At the PBEsol, quasi-harmonic to first order level, Mo₃Ir [Pm3̄n] shows a mean linear thermal expansivity at 300 K calculated with the PBEsol functional of 8.0 10⁻⁶/K, an average linear thermal expansion coefficient from 300 to 1000 K calculated with PBEsol of 8.4 10⁻⁶/K, a mode-averaged Grüneisen parameter at 300 K calculated with the PBEsol functional of 2.68 and a PBEsol temperature derivative of pressure at constant volume at 300 K of 7.20 MPa/K.

At the PBEsol, quasi-harmonic to first order level, FeCoSi2 [P21] shows a mean linear thermal expansivity at 300 K calculated with the PBEsol functional of 7.5 10⁻⁶/K, an average linear thermal expansion coefficient from 300 to 1000 K calculated with PBEsol of 8.27 10⁻⁶/K, a mode-averaged Grüneisen parameter at 300 K calculated with the PBEsol functional of 1.55 and a PBEsol temperature derivative of pressure at constant volume at 300 K of 5.14 MPa/K.